Calculated properties

Task: estimate the r2SCAN+rVV10 result for a Cu-for-Zn substitution (CuZn) in tetragonal ZnSb2O4 (zinc antimonite) [P4_2/mbc] (1 in 4).
Answer: net spin moment of the cell 1 μB and largest spin moment on one atom 0.697 μB

Task: estimate the PBE+D3(BJ) result for a neutral Cd monovacancy (VCd) (site 3 of 5) in trigonal Cd5SSe5Zn [P3m1] (36-atom cell) (remark: doubtful).
Answer: net spin moment of the cell 0.473 μB and largest spin moment on one atom 0.102 μB

Task: estimate the DFT-PBEsol result for neutral Cu at an interstitial site (Cu_i) in orthorhombic WO3 (tungstia) [Cmmm] (under +0.75% of biaxial strain in the (110) plane, 32-atom cell) (remark: doubtful).
Answer: net spin moment of the cell 0.100 μB and largest spin moment on one atom 0.046 μB

Task: estimate the revTPSS result for a neutral P-on-Ga antisite (PGa) (site 2 of 4) in trigonal Al2Ga4N3P3 [P3m1] (36-atom cell) (remark: doubtful).
Answer: net spin moment of the cell 0.107 μB and largest spin moment on one atom 0.021 μB

Task: estimate the r2SCAN+D3(BJ) result for a Bi-for-Te substitution (BiTe) (next to 4 Cd) in trigonal CdMgTe3Zn [P3m1] (1 in 18) (remark: doubtful: the moment doesn't fit the electron count, so bands are partly filled on this k-mesh).
Answer: net spin moment of the cell 0.556 μB and largest spin moment on one atom 0.108 μB

Task: estimate the DFT-HSE06 result for Nb substituting for Ti in HfTiO4 [I-4m2] (1 in 5) (remark: doubtful).
Answer: net spin moment of the cell 0.500 μB and largest spin moment on one atom 0.102 μB

Task: estimate the SCAN result for a N-for-C substitution (NC) (site 7 of 8) in rhombohedral C8Si7Sn [R3m] (12.5% N) (remark: doubtful).
Answer: net spin moment of the cell 0.906 μB

Q: What does DFT-PBEsol give for a neutral Ge monovacancy (VGe) in monoclinic GeO6Si2 [C2] (36-atom cell)?
A: The net spin moment of the cell is 4 μB and the largest spin moment on one atom is 0.671 μB.

Q: What does DFT (LDA) give for a Pb-for-Ga substitution (PbGa) (site 1 of 3) in trigonal Ga3InTe4 [P3m1] (1 in 12) (remark: doubtful: the moment doesn't fit the electron count, so bands are partly filled on this k-mesh)?
A: The net spin moment of the cell is 0.601 μB and the largest spin moment on one atom is 0.099 μB.

Task: estimate the DFT-PBEsol result for a neutral N monovacancy (VN) (site 3 of 4) in monoclinic Al2GaInN4 [Pm] (32-atom cell) (remark: doubtful).
Answer: net spin moment of the cell 0.190 μB and largest spin moment on one atom 0.028 μB

Task: estimate the DFT-PBEsol result for a neutral Ge monovacancy (VGe) in α-quartz germanium(IV) oxide (27-atom cell).
Answer: net spin moment of the cell 4 μB

Q: What does PBE+U give for an Ag-for-Cu substitution (AgCu) in tetragonal CdCuF4 [I4/mcm] (1 in 4) (remark: doubtful: the cell isn't fully relaxed)?
A: The net spin moment of the cell is 2 μB and the largest spin moment on one atom is 0.775 μB.

Q: What does DFT-PBE give for a neutral Ge vacancy in GeSiC2 [R3m] (28-atom cell) (remark: doubtful: the moment doesn't fit the electron count, so bands are partly filled on this k-mesh)?
A: The net spin moment of the cell is 1.779 μB and the largest spin moment on one atom is 0.176 μB.

Task: estimate the DFT-PBEsol result for a Si-for-P substitution (SiP) in orthorhombic HfN3P [Amm2] (1 in 6) (remark: doubtful).
Answer: net spin moment of the cell 0.250 μB and largest spin moment on one atom 0.014 μB

Task: estimate the PW91 result for Al substituting for Si in willemite-II Si3N4 [I-43d] (1 in 12) (remark: doubtful: a missing or small moment may come from starting with too little spin, or none).
Answer: net spin moment of the cell 0.000 μB and largest spin moment on one atom 0.000 μB

Task: estimate the DFT-PBEsol result for a neutral P monovacancy (VP) (next to 3 Al and 1 In) in trigonal Al2InP3 [P3m1] (under -2.4% of biaxial strain in the (0001) plane ({111} on the underlying cubic axes), 24-atom cell) (remark: doubtful).
Answer: net spin moment of the cell 0.119 μB and largest spin moment on one atom 0.007 μB

Task: estimate the DFT-PBE result for a neutral F interstitial in Li2AgCl3 [Immm] (30-atom cell) (remark: doubtful).
Answer: net spin moment of the cell 1 μB and largest spin moment on one atom 0.130 μB

Q: What does DFT-PBE give for Ga substituting for Zn in CdZnSSe [P3m1] (1 in 9) (remark: doubtful)?
A: The net spin moment of the cell is 0.500 μB and the largest spin moment on one atom is 0.102 μB.

Task: estimate the RPBE result for a neutral Sc vacancy in Sc2InN3 [P-3m1] (24-atom cell) (remark: doubtful: the moment doesn't fit the electron count, so bands are partly filled on this k-mesh).
Answer: net spin moment of the cell 1.461 μB and largest spin moment on one atom 0.249 μB

Task: estimate the DFT-r2SCAN result for an As-for-Se substitution (AsSe) in trigonal Mg3S2Se [P-3m1] (1 in 4) (remark: doubtful: the moment doesn't fit the electron count, so bands are partly filled on this k-mesh).
Answer: net spin moment of the cell 0.778 μB and largest spin moment on one atom 0.247 μB

Task: estimate the rev-vdW-DF2 result for a neutral Ge monovacancy (VGe) (next to 6 Br) in trigonal Br2Ge3I4 [P-3m1] (36-atom cell) (remark: doubtful: the moment doesn't fit the electron count, so bands are partly filled on this k-mesh).
Answer: net spin moment of the cell 0.706 μB and largest spin moment on one atom 0.055 μB

Q: What does DFT-PBE give for a Cu-for-Mg substitution (CuMg) in monoclinic MgSiO3 (magnesium metasilicate) [C2/m] (1 in 6)?
A: The net spin moment of the cell is 0.999 μB and the largest spin moment on one atom is 0.590 μB.

Q: What does r2SCAN+rVV10 give for a neutral Br interstitial (Br_i) in matlockite-type BaBrF (24-atom cell) (remark: doubtful)?
A: The net spin moment of the cell is 0.333 μB and the largest spin moment on one atom is 0.120 μB.

Q: What does DFT (LDA) give for P substituting for Se (next to 2 Mo and 1 W) in a sheet of W2MoS4Se2 (1 in 6) (remark: doubtful)?
A: The net spin moment of the cell is 0.220 μB and the largest spin moment on one atom is 0.020 μB.

Task: estimate the PBE+D3 result for a Sb-for-Si substitution (SbSi) (site 1 of 2) in rhombohedral MgO6Si2Zn [R3] (1 in 8).
Answer: net spin moment of the cell 0.999 μB and largest spin moment on one atom 0.398 μB

Task: estimate the rev-vdW-DF2 result for a neutral W-on-S antisite (WS) (site 1 of 3) in trigonal S3SeW2 [P3m1] (24-atom cell).
Answer: net spin moment of the cell 2.003 μB and largest spin moment on one atom 1.271 μB

Q: What does DFT-PBE give for a Sb-for-Si substitution (SbSi) (site 2 of 2) in tetragonal GeN8Si5 [I-4] (1 in 10) (remark: doubtful: the moment doesn't fit the electron count, so bands are partly filled on this k-mesh)?
A: The net spin moment of the cell is 0.778 μB and the largest spin moment on one atom is 0.130 μB.

Q: What does DFT-PBE give for a neutral In monovacancy (VIn) (site 3 of 4) in monoclinic AlAs2In4Sb3 [Cm] (30-atom cell) (remark: doubtful)?
A: The net spin moment of the cell is 0.349 μB and the largest spin moment on one atom is 0.099 μB.

Q: What does DFT-PBEsol give for F substituting for O in anti-CdCl2-type Cs2O [R-3m] (under +2% of biaxial strain in the (0001) plane, 14.3% F) (remark: doubtful: the moment doesn't fit the electron count, so bands are partly filled on this k-mesh)?
A: The net spin moment of the cell is 0.750 μB and the largest spin moment on one atom is 0.004 μB.

Q: What does DFT-PBEsol give for a neutral Ga monovacancy (VGa) (site 3 of 3) in trigonal Al5As4Ga3Sb4 [P3m1] (48-atom cell) (remark: doubtful: the moment doesn't fit the electron count, so bands are partly filled on this k-mesh)?
A: The net spin moment of the cell is 1.593 μB and the largest spin moment on one atom is 0.124 μB.

Q: What does DFT (LDA) give for Sb substituting for Te (site 2 of 3) in Be2Zn3Se2Te3 [Cm] (1 in 9) (remark: doubtful)?
A: The net spin moment of the cell is 0.465 μB and the largest spin moment on one atom is 0.072 μB.

Q: What does DFT-r2SCAN give for Ga substituting for Mg (site 2 of 3) in Mg3Cd3SeTe5 [P3m1] (1 in 9) (remark: doubtful)?
A: The net spin moment of the cell is 0.333 μB and the largest spin moment on one atom is 0.084 μB.